CdMg5Te6 [P3m1]; HSE; calculated band gap 2.56 eV
Pb4SnSe2Te3 [R-3m], +2.25% biaxial strain in the (0001) plane; HSE; calculated band gap 0.51 eV
C6H9N3S2 [P21, monoclinic]; DD-r2SCANH; calculated band gap 4.01 eV
In3Al2Sb3As2 [Cm]; r²SCAN; calculated band gap 0.50 eV
BaLaNS [Pca21]; r2SCAN+D4; calculated band gap 1.56 eV
SiS2 [I4/mcm]; M05; calculated band gap 4.65 eV
Pt3Mn4 intermetallic [R3, rhombohedral], at 10 GPa; HSE12s (remark: not the ground state); calculated band gap 0.00 eV
Cs2LiTiCl6 [P-3m1]; HSE; calculated band gap 2.60 eV
BiGa2FeO6 [R3]; r2SCANh (remark: not the ground state); calculated band gap 2.42 eV
SiSn [P63mc, hexagonal]; HSE; calculated band gap 0.73 eV
Mo2Au intermetallic [I4/mmm, tetragonal]; PBEsol+DMFT; calculated band gap 0.00 eV
PuSi2 [I41/amd]; HSE (remark: not the ground state); calculated band gap 0.00 eV
double perovskite Cs2AgAsCl6; LDA; calculated band gap 0.97 eV
Co6CuAg intermetallic [Pmm2, orthorhombic]; MS-B86bl; calculated band gap 0.00 eV
K4Pt2Te3Se [Cm, monoclinic], +1.6% biaxial strain in the (100) plane, other dimensions held; r2SCANh; calculated band gap 1.59 eV
Ta3Mo5 intermetallic [Imm2, orthorhombic]; HISS; calculated band gap 0.00 eV